First-principles data

KLiAgSbSe2S2 in C2, No. 5 / DFT-HSE06 / calculated bandgap: 2.03 eV
AgMg31Ti7NbN32 in P1, No. 1 / r2SCANh / calculated bandgap: 2.10 eV
Na3Bi2SbSe6 in C2/m, No. 12 / DD-r2SCANH with spin-orbit coupling / calculated bandgap: 1.11 eV
Sr21Gd2O24 in P2/m, No. 10 / DFT-HSE06 / calculated bandgap: 4.55 eV
HfSnO4 in P2/c, No. 13 / DFT-HSE06 / calculated bandgap: 5.20 eV
La2LuGa4AlO12 in Ibca, No. 73 / DFT-HSE06 / calculated bandgap: 5.24 eV
TlPa3O8 in R-3m, No. 166 / DFT-HSE06 / calculated bandgap: 3.30 eV
SrSnTe2 in Pm, No. 6 / DFT-HSE06 / calculated bandgap: 0.99 eV
chalcopyrite MgGeAs2 / DFT-HSE06 / calculated bandgap: 1.57 eV
LiSiSe2 in P2/m, No. 10 / DFT-HSE06 / calculated bandgap: 1.99 eV
CsTaTeO6 in Imma, No. 74 / DFT-HSE06 / calculated bandgap: 4.12 eV
NiHf2S4 in C2/m, No. 12 / DFT-r2SCAN / calculated bandgap: 0.38 eV
Rb2GeCl4 in Pnma, No. 62 / DFT-HSE06 / calculated bandgap: 4.65 eV
RaNiC2 in P4/nmm, No. 129 / DFT-r2SCAN / calculated bandgap: 0.34 eV
CeThO4 in Fd-3m / DFT-HSE06 / calculated bandgap: 3.54 eV
Cs4Li3CuSe2S2 in P-4m2, No. 115 / DFT-HSE06 / calculated bandgap: 2.76 eV